{"compound": "ZnIrZr2", "space_group": "P21/m, monoclinic", "method": "GGA-PBEsol", "formation energy [eV per atom]": -0.62}
{"compound": "(1 1 0) C49 titanium disilicide surface", "system": "13.6 Å thick film", "method": "HSE", "calculated band gap [eV]": 0.00, "observed": "bulk TiSi2 (C49, Cmcm): band gap 0 eV (metallic, no gap)"}
{"compound": "Ga4ZnCu3Ca2", "space_group": "P-4m2, tetragonal", "method": "BEEF-vdW", "density of states within about 0.4 eV of the Fermi level [states/eV per atom]": 0.407}
{"compound": "(1 0 0) AlHf2Si2 surface", "space_group": "Immm, orthorhombic", "system": "7.7 Å thick film", "method": "r2SCAN+rVV10+SOC", "work function [eV]": 4.41}
{"compound": "AlAg", "space_group": "R-3m, rhombohedral", "system": "Ga(Al) (next to 3 Ag and 9 Al), 1/16 substitution", "method": "HSE", "substitution energy [eV]": 0.09}
{"compound": "NiCuLaGe2", "space_group": "Cmme, orthorhombic", "system": "Si(Ge) (5-fold site), 1/12 substitution", "method": "DFT-LDA", "remark": "doubtful: it includes the strain energy of another functional's geometry", "substitution energy [eV]": -0.05}
{"compound": "AgLa3Mg2", "space_group": "C2/m, monoclinic", "method": "AM05", "density of states within about 0.4 eV of the Fermi level [states/eV per atom]": 1.072}
{"compound": "(0 1 0) Al2Ga4Ca3 surface", "space_group": "C2/m, monoclinic", "system": "4.4 Å thick film", "method": "r²SCAN", "mean distance to the nearest neighbour [Å]": 2.733, "distance between the film's outermost nuclei [Å]": 3.202, "shortest distance between two atoms [Å]": 2.475}